Task: estimate the HSE06 result for In2GaAsBi2 (#119).
Answer: computed E_g 0.00 eV

Q: What does PBEsol+D3 give for Cs2PbCl5Br (I4mm)?
A: The formation enthalpy is -1.54 eV atom⁻¹.

Task: estimate the B1WC result for KBiO2 (C2/c) (+3% biaxial strain in the (010) plane).
Answer: computed smallest valence-to-conduction band gap at the same k-point 2.754 eV

Task: estimate the r2SCAN+D3(BJ) result for Cu2PbCl6 (#146).
Answer: lowest zone-center optical phonon frequency (negative if imaginary) 57.07 cm^-1

Task: estimate the PBEsol result for Ba2F2ClBr (#99).
Answer: computed E_g 4.94 eV

Task: estimate the LAK result for Mg2PdH4 (#139).
Answer: electronic DOS in a window of about ±0.2 eV centered on the Fermi energy 0.100 states/eV per atom

Task: estimate the PBEsol result for HfTi3Zn2 (#164).
Answer: formation enthalpy -0.10 eV atom⁻¹

Task: estimate the r2SCAN-L result for Cr3Si-type Nb3Rh ((001) plane strained biaxially by +1.5%).
Answer: electronic DOS in a window of about ±0.2 eV centered on the Fermi energy 0.749 states/eV per atom, strain-induced change in total energy 9.598 meV per atom and direction-averaged in-plane stress σ_ip (positive for tension) 6.045 GPa